HSE06 hybrid DFT predicts that Mn on Ga's site next to interstitial Be in wurtzite GaN (P63mc) (charge +1, spin 5/2, about Cs symmetry, nucleus: Mn with 4 N at 1.97 to 2.18 Å and 1 Be at 2.28 Å, part of the defect and with the most spin) (remark: transition-metal guests' couplings missed their lab check; the orbital term is left out, and may be large) has a lowest-magnitude ⁵⁵Mn principal HFCC Aii of -52.7 MHz, a ⁵⁵Mn principal hyperfine coupling constant of intermediate magnitude of -56.5 MHz, a ⁵⁵Mn principal hyperfine coupling constant (largest in magnitude) of -61.1 MHz and a core-polarization contribution to the ⁵⁵Mn isotropic hyperfine constant of -221 MHz.